First-principles data

transition-state theory on r²SCAN+rVV10 gives the reaction O-H* + SiMe3(NMe2) → O-SiMe3* + HNMe2 (SiMe3(NMe2) = (dimethylamino)trimethylsilane) on amorphous TiO2 film surface with an areal OH density of 4.1/nm² (1.46 nm² supercell, gas pressure 10 Pa) (remark: this method missed its lab check on sticking probabilities; one patch of a glass that a learned potential made) a log₁₀ of the net reaction rate per surface site (s⁻¹) at 150 °C, side reactions ignored of 4.3, a log₁₀ of the net reaction rate per surface site (s⁻¹) at 250 °C, side reactions ignored of 3.8, a log₁₀ of the net reaction rate per surface site (s⁻¹) at 350 °C, side reactions ignored of 2.9 and a log₁₀ of the net reaction rate per surface site (s⁻¹) at 450 °C, side reactions ignored of 2.2.
r²SCAN+rVV10 gives the reaction Mo(CO)6 → MoC6O6(NH2)* (in which the surface's Si-N bond parts, with what it took from the surface in brackets) at a full inhibitor layer of HCOOH (bound by HCOOH + NH2* → CHO2* + NH3; 4.3 per nm²) on NH2/NH-terminated amorphous Si3N4 (4.3 NH2/nm², 4.3 NH/nm²) (1.16 nm² supercell) (remark: one patch of a glass that a learned potential made; the slab has a lower form) a q_B(reacting Si, TS) from Bader charge analysis of 3.17 e, a q_B(reacting N, TS) from Bader charge analysis of -1.67 e, a q_B(reacting C, TS) from Bader charge analysis of 0.92 e and a q_B(reacting O, TS) from Bader charge analysis of -1.30 e.